L12 Rh₃V, +1.2% [001] uniaxial strain
functional: LDA
density of states N(E) averaged over approximately EF ± 0.2 eV: 0.588 states/eV per atom
average Fermi velocity: 4.936 10⁵ m/s
strain energy: 2.027 meV/atom
longitudinal stress in uniaxial tension (+) or compression (−): 4.153 GPa

orthorhombic Zr₃HfC₂N₂ (Cmmm)
functional: r2SCAN
density of states N(E) averaged over approximately EF ± 0.2 eV: 0.247 states/eV per atom

tetragonal Ru₂La₂GeSi (P4mm), P = 2 GPa
functional: r2SCAN+SOC
density of states N(E) averaged over approximately EF ± 0.2 eV: 0.734 states/eV per atom

Au2AgCu (P4/mmm)
functional: r2SCAN
density of states N(E) averaged over approximately EF ± 0.2 eV: 0.265 states/eV per atom
average Fermi velocity: 11.38 10⁵ m/s
free-carrier plasma energy averaged over all directions: 8.582 eV
ωp (basal plane): 9.009 eV
bare c-axis plasma frequency ωp,c: 7.655 eV
(ρλ)_avg over directions: 8.770 10⁻¹⁶ Ω m²

NiAsTe (Pmn21)
functional: TM
density of states N(E) averaged over approximately EF ± 0.2 eV: 0.514 states/eV per atom

tetragonal ZrScSi₂As₂ (P4mm)
functional: r2SCAN+SOC
density of states N(E) averaged over approximately EF ± 0.2 eV: 0.498 states/eV per atom

AgGa (P-6m2)
functional: vdW-DF3-opt1
density of states N(E) averaged over approximately EF ± 0.2 eV: 0.279 states/eV per atom
average Fermi velocity: 10.83 10⁵ m/s

rhombohedral Si₄GeSn₃ (R3m), +1% (0001) biaxial strain
functional: r2SCAN+SOC
density of states N(E) averaged over approximately EF ± 0.2 eV: 0.142 states/eV per atom